Calculated properties

When KV(HPO₃)₂ [Cmc2₁] is calculated with r²SCAN+U, the Bader volume averaged over K sites is 20.1 Å3, the Bader volume averaged over V sites is 7.9 Å3, the Bader volume averaged over H sites is 8.4 Å3, the Bader volume averaged over P sites is 3.6 Å3 and the Bader volume averaged over O sites is 15.8 Å3.

We ran r²SCAN+U on Sr₂Fe₂O₅ [Pbam] and found that its Bader volume averaged over Sr sites is 15.9 Å3, its Bader volume averaged over Fe sites is 8.9 Å3 and its Bader volume averaged over O sites is 13.5 Å3.

We ran DFT (r2SCAN) on Sc₄Ru₇As₆ [Im3̄m] and found that its Bader volume averaged over Sc sites is 10.2 Å3, its Bader volume averaged over Ru sites is 16.9 Å3 and its Bader volume averaged over As sites is 17.8 Å3.

When TlCr₂V₃S₈ [Cm] is calculated with DFT (r2SCAN), the Bader volume averaged over Tl sites is 27.9 Å3, the Bader volume averaged over Cr sites is 9.6 Å3, the Bader volume averaged over V sites is 9.5 Å3 and the Bader volume averaged over S sites is 22.9 Å3.

We ran DFT (r2SCAN) on Ce₂TaNbN₆ [P2₁/c] and found that its Bader volume averaged over Ce sites is 16.0 Å3, its Bader volume averaged over Ta sites is 9.5 Å3, its Bader volume averaged over Nb sites is 9.5 Å3 and its Bader volume averaged over N sites is 12.6 Å3.

We ran DFT (r2SCAN) on NbCrPd₆ [P4/mmm] and found that its Bader volume averaged over Nb sites is 12.5 Å3, its Bader volume averaged over Cr sites is 11.3 Å3 and its Bader volume averaged over Pd sites is 16.2 Å3.

We ran DFT (r2SCAN) on Ba₂Fe₅Ge₄ [P1̄] and found that its Bader volume averaged over Ba sites is 28.1 Å3, its Bader volume averaged over Fe sites is 13.9 Å3 and its Bader volume averaged over Ge sites is 25.3 Å3.

We ran DFT (r2SCAN) on Mn₁₁Ge₈ [Pnma] and found that its Bader volume averaged over Mn sites is 11.7 Å3 and its Bader volume averaged over Ge sites is 17.4 Å3.

We ran DFT (r2SCAN) on ZnIn₂Ga₂ [P4/mbm] and found that its Bader volume averaged over Zn sites is 18.3 Å3, its Bader volume averaged over In sites is 24.9 Å3 and its Bader volume averaged over Ga sites is 19.4 Å3.

When SnGeS4 [C2/m] is calculated with r²SCAN+rVV10, the Bader volume averaged over Sn sites is 14.0 Å3, the Bader volume averaged over Ge sites is 11.1 Å3 and the Bader volume averaged over S sites is 25.9 Å3.

We ran DFT (r2SCAN) on Ca₃Pt₂Ge₂ [Pbcm] and found that its Bader volume averaged over Ca sites is 14.3 Å3, its Bader volume averaged over Pt sites is 28.5 Å3 and its Bader volume averaged over Ge sites is 26.8 Å3.

When AgHgSI [Pmma] is calculated with r²SCAN+rVV10, the Bader volume averaged over Ag sites is 23.0 Å3, the Bader volume averaged over Hg sites is 24.1 Å3, the Bader volume averaged over S sites is 25.0 Å3 and the Bader volume averaged over I sites is 42.1 Å3.

When Ni₅VO₄(BO₃)₂ [Pmc2₁] is calculated with r²SCAN+U, the Bader volume averaged over Ni sites is 8.5 Å3, the Bader volume averaged over V sites is 7.4 Å3, the Bader volume averaged over B sites is 1.6 Å3 and the Bader volume averaged over O sites is 11.4 Å3.

When CuInTiS₃ [P2₁/m] is calculated with DFT (r2SCAN), the Bader volume averaged over Cu sites is 11.8 Å3, the Bader volume averaged over In sites is 26.5 Å3, the Bader volume averaged over Ti sites is 9.1 Å3 and the Bader volume averaged over S sites is 24.6 Å3.

We ran r²SCAN+rVV10 on Tl₉YTe₆ [I4/m] and found that its Bader volume averaged over Tl sites is 29.2 Å3, its Bader volume averaged over Y sites is 16.8 Å3 and its Bader volume averaged over Te sites is 39.7 Å3.

We ran DFT (r2SCAN) on ordered W₀.₀₆₂₅Mo₀.₉₃₇₅ [Cmmm] and found that its Bader volume averaged over W sites is 16.9 Å3 and its Bader volume averaged over Mo sites is 15.6 Å3.

We ran DFT (r2SCAN) on Ag2F5 [C2/m] and found that its Bader volume averaged over Ag sites is 14.9 Å3 and its Bader volume averaged over F sites is 13.9 Å3.

We ran DFT (r2SCAN) on α-Pa and found that its Bader volume averaged over Pa sites is 24.5 Å3.

We ran DFT (r2SCAN) on Pb₃Zn₃PoO₆(PO₄)₂ [P321] and found that its Bader volume averaged over Pb sites is 22.6 Å3, its Bader volume averaged over Zn sites is 10.2 Å3, its Bader volume averaged over P sites is 2.9 Å3, its Bader volume averaged over Po sites is 11.6 Å3 and its Bader volume averaged over O sites is 14.9 Å3.

We ran r²SCAN+rVV10 on Rb₂NaGeBr₅ [Cmc2₁] and found that its Bader volume averaged over Rb sites is 28.4 Å3, its Bader volume averaged over Na sites is 10.4 Å3, its Bader volume averaged over Ge sites is 20.3 Å3 and its Bader volume averaged over Br sites is 41.9 Å3.

We ran DFT (r2SCAN) on UPuFeRu [F4̄3m] and found that its Bader volume averaged over U sites is 18.4 Å3, its Bader volume averaged over Pu sites is 18.3 Å3, its Bader volume averaged over Fe sites is 12.6 Å3 and its Bader volume averaged over Ru sites is 17.6 Å3.

When Co₂MnGa [P4/mmm] is calculated with DFT (r2SCAN), the Bader volume averaged over Co sites is 12.1 Å3, the Bader volume averaged over Mn sites is 10.4 Å3 and the Bader volume averaged over Ga sites is 11.5 Å3.

We ran DFT (r2SCAN) on Ag₉In₂Ga [P4/mmm] and found that its Bader volume averaged over Ag sites is 18.0 Å3, its Bader volume averaged over In sites is 18.3 Å3 and its Bader volume averaged over Ga sites is 15.8 Å3.

When FeRh₅Zn₂ [I4/mmm] is calculated with DFT (r2SCAN), the Bader volume averaged over Fe sites is 9.9 Å3, the Bader volume averaged over Rh sites is 15.2 Å3 and the Bader volume averaged over Zn sites is 10.8 Å3.

We ran r²SCAN+U+rVV10 on RbCoIrCl6 [C2] and found that its Bader volume averaged over Rb sites is 28.4 Å3, its Bader volume averaged over Co sites is 10.6 Å3, its Bader volume averaged over Ir sites is 14.8 Å3 and its Bader volume averaged over Cl sites is 28.2 Å3.

When Sr₃P₄O₁₃ [P1̄] is calculated with DFT (r2SCAN), the Bader volume averaged over Sr sites is 17.1 Å3, the Bader volume averaged over P sites is 2.8 Å3 and the Bader volume averaged over O sites is 16.0 Å3.

When Sr₃Nb₂O₇ [I4/mmm] is calculated with DFT (r2SCAN), the Bader volume averaged over Sr sites is 16.9 Å3, the Bader volume averaged over Nb sites is 9.7 Å3 and the Bader volume averaged over O sites is 14.0 Å3.

When C₁₃H₁₈N₄S [P1̄] is calculated with r²SCAN+rVV10, the Bader volume averaged over C sites is 9.6 Å3, the Bader volume averaged over H sites is 6.6 Å3, the Bader volume averaged over N sites is 11.2 Å3 and the Bader volume averaged over S sites is 31.8 Å3.

We ran DFT (r2SCAN) on CaPbTeO₆ [P312] and found that its Bader volume averaged over Ca sites is 12.7 Å3, its Bader volume averaged over Pb sites is 14.1 Å3, its Bader volume averaged over Te sites is 8.6 Å3 and its Bader volume averaged over O sites is 15.2 Å3.

We ran r²SCAN+rVV10 on Cs2Li2NpS4 [C2/m] and found that its Bader volume averaged over Cs sites is 36.0 Å3, its Bader volume averaged over Li sites is 3.5 Å3, its Bader volume averaged over Np sites is 19.3 Å3 and its Bader volume averaged over S sites is 33.4 Å3.

When NbFeAl [P6̄2m] is calculated with DFT (r2SCAN), the Bader volume averaged over Nb sites is 15.5 Å3, the Bader volume averaged over Fe sites is 19.0 Å3 and the Bader volume averaged over Al sites is 9.4 Å3.

When Ca2MgPt3Ge4 [P-4m2] is calculated with DFT (r2SCAN), the Bader volume averaged over Ca sites is 13.9 Å3, the Bader volume averaged over Mg sites is 6.1 Å3, the Bader volume averaged over Pt sites is 26.3 Å3 and the Bader volume averaged over Ge sites is 19.9 Å3.